Simulation summary

At the rev-vdW-DF2 level, the reaction Rh(hfac)(CO)2* → Rh(CO)2* + hfac* on Rh(211) precovered with 5.6 CO per nm² (1.78 nm² cell, hfac: hexafluoroacetylacetonate) (remark: this method missed its lab check on clean surfaces' barriers; the barrier may be too high, as the path starts above the reactants' lowest state; DFT didn't follow the whole path) shows a reaction barrier measured from the adsorbed reactant of 1.19 eV and a transition-state energy relative to the gas-phase reactant of -1.29 eV.
According to DD-PBE0 on HSE06 geometries, Sc on Zr's site next to Ta on Zr's site in monoclinic ZrO2 in P21/c (charge -1, spin 1/2, about C1 symmetry, nucleus: Sc with 7 O at 2.07 to 2.36 Å, part of the defect, 3.27 Å from the atom with the most spin) (remark: transition-metal guests' couplings missed their lab check) has an isotropic ⁴⁵Sc hyperfine coupling constant A_iso of 4.38 MHz and an axial ⁴⁵Sc HFC parameter b (A∥ = A_iso + 2b) of 0.59 MHz.
At the r²SCAN level, a free-standing (101) slab, 1.13 nm thick, of titanium trialuminide (Al3Ti) in I4/mmm (D022 structure, 13 atomic layers, both faces Al-terminated and cut 0.87 Å above the next Al layer, 300 K, current along [1-1-1]) (remark: not checked against measurements) shows a conductance per unit width in the ballistic limit (Fermi energy shifted by -0.2 eV) of 7.12 G₀/nm, a conductance per unit width in the ballistic limit (Fermi energy shifted by -0.1 eV) of 6.42 G₀/nm, a conductance per unit width in the ballistic limit (Fermi energy shifted by +0.1 eV) of 4.56 G₀/nm and a conductance per unit width in the ballistic limit (Fermi energy shifted by +0.2 eV) of 4.12 G₀/nm.
According to PBEsol on HSE06 geometries, Li on Ga's site next to P on N's site in wurtzite GaN in P63mc (charge +1, spin 1/2, about C1 symmetry, nucleus: Ga with 4 N at 1.93 to 1.99 Å, 3.01 Å from the atom with the most spin) (remark: this charge is never the stable one) has a ⁶⁹Ga quadrupolar coupling constant CQ of 15.5 MHz and a site spin magnetisation (Voronoi-cell integration) of 0.004 electrons.